DFT results

According to DFT (PBEsol), adsorbed atomic F on the (111) surface of Rh (Fm-3m) (unreconstructed, with the B step (close-packed, with a triangular microfacet), on the vicinal (332) surface with terraces 12.3 Å wide, one F per 8.0 Å of step) (remark: the same calculation in r2SCAN+rVV10 missed its lab check) has a terrace-to-step segregation energy (lowest-energy site on each, positive for enrichment at steps) of 0.39 eV, a shift in step-edge energy per unit length for terrace-to-step transfer of fluorine of -49 meV/Å, a base-10 logarithm of the occupation of the most favourable step site relative to the most favourable terrace site (dilute Boltzmann approximation, 25 °C) of 6.7, a base-10 logarithm of the occupation of the most favourable step site relative to the most favourable terrace site (dilute Boltzmann approximation, 200 °C) of 4.2 and a base-10 logarithm of the occupation of the most favourable step site relative to the most favourable terrace site (dilute Boltzmann approximation, 400 °C) of 2.9.
According to r2SCAN+rVV10 on rev-vdW-DF2 geometries, an ordered monolayer of the alcohol C10H5F17O (R-OH → RO* + ½ H2, R = 1H,1H,2H,2H-perfluorodecyl) on (111) face of bare iridium (3.14 molecules per square nanometre, with 2 in the computational cell) (remark: not checked against measurements; a thicker slab probably binds a little more strongly) has an energy of reaction per attached molecule starting from the unfunctionalised substrate and the gas (negative if downhill) of -0.86 eV.
According to r2SCAN with a full core hole, an O atom (neighbours Ga at 1.81 Å (which has 4 O), Ga at 1.84 Å (4 O), Ga at 2.06 Å (6 O)) in amorphous In-Ga-O with In:Ga = 1:5 (defect-free, melt-quenched sample 3, broadened by 1 eV, energy scale aligned to the experimental peak of ZnO) (remark: such values missed their lab check; a learned potential made the glass) has an O K-edge onset energy (σ = 0.25 Mb) of 532.65 eV, an intensity-weighted mean energy of the O K-edge absorption (528–548 eV) of 538.90 eV, a 1st peak energy in O K-XANES (of 2 peaks) of 535.7 eV and an energy of the 2nd of 2 peaks in the O K-edge XANES of 539.1 eV.
According to HSE06 on r2SCAN geometries, an O atom (bonded to 3 Ga at 1.86 to 1.94 Å) in amorphous indium gallium zinc oxide with an atomic ratio of In:Ga:Zn = 2:3:1 (pristine, quenched model 4) (remark: such values missed their lab check; a learned potential made the glass) has a C_Q(¹⁷O) of 6.50 MHz.
According to hybrid DFT (HSE06), oxygen on the nitrogen site adjacent to zirconium on the aluminum site in AlN (aluminum nitride) (charge +1, spin 1/2, about Cs symmetry, nucleus: N with 3 Al at 1.87 to 1.88 Å and 1 Zr at 2.21 Å, 2.21 Å from the atom with the most spin) has an isotropic hyperfine parameter A_iso of ¹⁴N of -2.60 MHz, an axial part b of the ¹⁴N hyperfine interaction (A∥ = a_iso + 2b) of 1.87 MHz, a CQ(¹⁴N) of 0.35 MHz, an electric field gradient asymmetry parameter of 0.15, a net unpaired spin inside the atomic Voronoi polyhedron of 0.055 electrons and a local s-channel spin population (PAW-sphere projection) of -0.001 electrons.
At the HSE06 on r2SCAN geometries level, a Ga atom (bonded to 5 O; 3.99 Å from the defect) at an O vacancy (charge 0; the missing O was bonded to 3 In and 1 Ga; nearest metals In at 2.0 Å, In at 2.1 Å, In at 2.1 Å, Ga at 2.3 Å and Ga at 4.0 Å) in amorphous In-Ga oxide (In:Ga = 2:1) (remark: such values missed their lab check; a learned potential made the glass; it may ionize in a larger cell) shows a C_Q (e²qQ/h) of ⁷¹Ga of -12.4 MHz.
At the DD-r2SCAN level, calcium on the hafnium site adjacent to titanium on the hafnium site in monoclinic hafnia (most stable configuration of each charge state) (remark: the pair may not be bound; not checked against measurements) shows a relaxation volume (charge state -3, electron reservoir at the VBM) of 11.3 Å³ and a V_rel (q = -3, EF = CBM) of 7.6 Å³.
At the ωB97M-V//ωB97X-D3(BJ) level, the gas-phase ion-pair formation e⁻ + Ti(NH2)3(NMe2) → Ti(NH2)3⁻ + NMe2⁺ (rearranged) + e⁻ (remark: not checked against measurements; a ground state's spin is unsure; spin-contaminated) shows a 0 K thermochemical limit for the reaction of 8.94 eV.
According to hybrid DFT (HSE06), niobium on the yttrium site in rhombohedral yttrium oxyfluoride (R-3m) (remark: less sure for a partly filled d or f shell; a charge may not be stable; the carriers may be the host's own; the host's gap may be too narrow) has an E(−2/−3) - E_VBM of 6.45 eV and an E_CBM - E(−2/−3) of 0.19 eV.
According to hybrid DFT (HSE06), Mg on Al's site next to N on O's site in alpha-Al2O3 (R-3c) (charge 0, spin 1, about C1 symmetry, nucleus: Al with 5 O at 1.80 to 1.94 Å and 1 N at 2.25 Å, 2.25 Å from the atom with the most spin) (remark: the isotropic part lacks core polarization) has an isotropic ²⁷Al HFCC of -10.6 MHz and a ²⁷Al dipolar hyperfine coupling b (A∥ = a_iso + 2b) of 2.21 MHz.
According to optB88-vdW//rev-vdW-DF2, cleavage of the ring–SiCl₃ bond in cyclo[CH(SiCl₃)CHCHCHCH]*, giving (Cp)* and SiCl₃*, on the (010) face of ScSi terminated by Sc/Si (axes c < a < b) (remark: not checked against measurements) has a ΔE_rxn (species adsorbed separately) of -2.35 eV.
According to r2SCAN+rVV10, the reaction Ge-Ge + HF → Ge-F + H-Ge of one molecule with one Ge-Ge bond in amorphous GeSe (at one 2.55 Å bond picked as typical, with the attacked Ge bonded to 2 Se and 2 Ge, and the leaving Ge to 3 Se and 1 Ge at angles of 105°, 115° and 132° to the bond) (remark: barely checked against measurements; a learned potential made the glass; probably about 0.2 eV too low, to judge by coupled cluster on molecules) has a TS energy (relative to the isolated molecule and bare glass) of 1.24 eV and a transition-state energy above the molecule's lowest state beside the bond of 0.99 eV.
According to PBE0-D3(BJ)/SMD//B3LYP-D4 with no outer waters, the aqueous conversion of [CuF4(H2O)2]⁻ (octahedral, triplet) to [CuF4(H2O)]⁻ (square pyramidal, singlet) (equation balanced using liquid H2O) (remark: not checked against measurements) has a change in standard Gibbs free energy at 25 °C of -4.8 kJ mol⁻¹.
At the rev-vdW-DF2 level, B in place of one Ni atom 2.0 Å below the ferromagnetic Ni(111) surface shows a B height above the topmost atoms of the clean surface of -1.62 Å, an off-site relaxation distance of boron of 0.60 Å, a B–Ni nearest-neighbour distance of 2.07 Å, an atoms-in-molecules (AIM) charge of boron of -0.01 e, a change in the slab's magnetic moment of -2.4 μ_B and a largest shift in a host atom's position of 0.32 Å.
At the RPBE level, Ru (ruthenium metal) (Fm-3m) (uniaxial deformation normal to the (110) planes, Poisson effect suppressed) (remark: not checked against measurements; in r2SCAN an instability sets in before the peak) shows a σ_ideal (uniaxial strain, first true-stress peak) of 46.6 GPa and a critical engineering strain εc at peak tensile stress of 21 %.
At the optB88-vdW//rev-vdW-DF2 level, the reaction AlH(CH3)2* → AlH(CH3)* + CH3* on Al-terminated θ-CuAl2(001) precovered with 1.1 iPr-amd per nm² (1.83 nm² cell, iPr-amd: N,N'-diisopropylacetamidinate) (remark: the same calculation in rev-vdW-DF2 missed its lab check on clean surfaces' barriers) shows an intrinsic activation energy of the surface step, from the adsorbed reactant of 0.27 eV, a reverse activation barrier from the separately adsorbed products of 0.29 eV and an ETS relative to the gas-phase reactant of -1.38 eV.